Computed values

At the HSE06 on r2SCAN+rVV10 geometries level, antipolar o-HfO2 (Pbca) with 6.25% Lu cation substitution compensated by 1.56% vacancies on the O sublattice (epitaxial constraint: polar phase (111), biaxial strain -2%, orientation of lowest energy for this phase, 1 SQS, Hf30Lu2O63) (remark: not checked against measurements) shows a ΔE_HOMO relative to the polar Pca2_1 film, aligned at the anions of -0.09 eV and an E_CBM − E_CBM(polar Pca21 film), aligned at the anions of -0.08 eV.